Calculated properties

With DFT-r2SCAN, we obtain for Te2O5 [P21] an ion-clamped dielectric constant (r²SCAN) of 4.06.